Compound & Symmetry & Functional & Bulk modulus B0 [GPa] \\
\hline
InPd6Te & #123 & r²SCAN & 154 \\
NaYIn2I6 & #146 & PET-OMat-S (machine-learned potential) & 11 \\
CoIrNi4Zn2C2 & #139 & HSE06 & 229 \\
Fe2Ge4SeTe5 & #12 & SevenNet-0 (machine-learned potential) & 54 \\
Zn4ScAlO7 & #194 & MACE-MPA-0 (machine-learned potential) & 155 \\
Ba3ScAl2O9 & #164 & CHGNet 0.3.0 (machine-learned potential) & 114 \\
Ta5WCo4 & #123 & EAM (force field) & 173 \\
NbOs3 & #221 & optB88-vdW & 330 \\